Calculated properties

## monoclinic FeLa2O6Rh [P21/c, no. 14]
Meep, on r²SCAN with the gap of HSE06 results
WGP ER (λ = 193 nm): 27.9 dB
WGP transmission T (λ = 193 nm): 32 %

## rhombohedral ordered Bi2Te1.5S1.5 [R3m, no. 160]
Meep, on r²SCAN with the gap of HSE06 results
WGP ER (λ = 193 nm): 5.8 dB
WGP transmission T (λ = 193 nm): 20 %